{"formula": "In2 S6 Zn3", "sg": "P2/m", "xc": "r2SCAN", "enthalpy of formation [eV per atom]": -0.88}